Calculated properties

Formula, Space group, Case, Functional, Remark, Result
TaNi5, "P-62m, no. 189", -, GGA-PBEsol, -, density of states within about 0.2 eV of the Fermi level 0.787 states/eV per atom; shear modulus (Hill average) 84.83 GPa; Young's modulus (Hill average) 227.8 GPa; elastic constant C11 354.4 GPa; elastic constant C12 204.8 GPa; elastic constant C13 161.0 GPa
Ta2NbC2Si, I4mm, on the lattice of Ta2VC2Si, rev-vdW-DF2, -, density of states within about 0.2 eV of the Fermi level 0.239 states/eV per atom
Mn4CP, "I422, no. 97", -, PBEsol+SOC, doubtful: the result may owe much to the strain of another method's geometry, density of states within about 0.2 eV of the Fermi level 1.363 states/eV per atom; largest spin moment on one atom 2.106 μB
W5Ru3, "Cmmm, no. 65", -, SCAN, -, density of states within about 0.2 eV of the Fermi level 0.504 states/eV per atom
Rh2In2Sn, P-3m1, -, HSEsol, -, density of states within about 0.2 eV of the Fermi level 0.328 states/eV per atom; shear modulus (Hill average) 61.25 GPa; Young's modulus (Hill average) 161.8 GPa; elastic constant C11 228.6 GPa; elastic constant C12 115.6 GPa; elastic constant C13 102.7 GPa
ScW2B4, "Immm, no. 71", -, r²SCAN, -, density of states within about 0.2 eV of the Fermi level 0.177 states/eV per atom
RhCoP, "F-43m, no. 216", -, r2SCAN+rVV10, -, density of states within about 0.2 eV of the Fermi level 0.389 states/eV per atom; mean Fermi velocity 6.824 10⁵ m/s
Sc2HfNbO, "P4/mmm, no. 123", -, AM05, -, density of states within about 0.2 eV of the Fermi level 0.764 states/eV per atom
Ti2MoGe2Si4, "C222, no. 21", -, HSE, -, density of states within about 0.2 eV of the Fermi level 0.228 states/eV per atom
YTiN2, "R-3m, no. 166", same cell size and shape as YHfN2, r2SCAN+D3(BJ)-ATM, -, density of states within about 0.2 eV of the Fermi level 0.384 states/eV per atom; mean Fermi velocity 5.014 10⁵ m/s
InGa3BSb5, "R3m, no. 160", -, SCAN, -, density of states within about 0.2 eV of the Fermi level 0.061 states/eV per atom
TaAl2, "Pmmn, no. 59", -, optPBE-vdW, -, density of states within about 0.2 eV of the Fermi level 0.513 states/eV per atom